Computed values

YSc2Al2N5 [R3m] (+1.5% biaxial strain in the (10-10) plane) was studied in DFT (PBE), where its E<sub>strained</sub> − E<sub>unstrained</sub> equals 5.991 meV per atom and its mean in-plane normal stress in the tension-positive convention equals 5.826 GPa.